First-principles data

Crystal	Space group	Functional	Volume per atom [Å³/atom]
BeCdSn2P4	I-4	DFT-PBEsol	22.2